Calculated properties

## hydroxylated monoclinic HfO2 (-111) facet with 2.3 terminal OH and 2.3 μ-OH groups per nm², O atom (in CH3O3S; bonded to S, and to Hf of the surface; one of 2 alike) of the adsorbed product of the step OH* + MeSO3H → O3SMe* + H2O, 0.76 nm⁻² coverage
r²SCAN+rVV10 results
remark: the product may have lower forms
internuclear distance of the oxygen-sulfur bond: 1.48 Å
bond length between adsorbate O and surface Hf: 2.24 Å
height h above the top non-H atom of the adsorbate-free slab: 0.3 Å